Formula & Method & Remark & Singlet–triplet energy difference (singlet minus triplet) [kJ mol⁻¹] \\
\hline
gaseous Ru(OH)F5 & r2SCAN-D4//ωB97X-D3(BJ) & the singlet is spin-contaminated, so the true gap may be twice this; spin-contaminated & 18.8 \\
gaseous Re(CH3CH(CH3)O)Cl4 & ωB97M-V//ωB97X-D3(BJ) & the singlet is spin-contaminated, so the true gap may be twice this; strong spin-orbit coupling is left out & 30.3 \\
gaseous Ni(EtCp)(CH3) & ωB97M-V//ωB97X-D3(BJ) & the singlet is spin-contaminated, so the true gap may be twice this & 39.2 \\